[MACE-MPA-0 (machine-learned potential)] Ni3Cu5 in Cm: average volume per atom = 11.6 Å³ per atom
[PET-OMat-S+D3(BJ) (machine-learned potential)] CaCdZn2O4 in Amm2, +1.5% biaxial strain in the (010) plane: average volume per atom = 15.3 Å³ per atom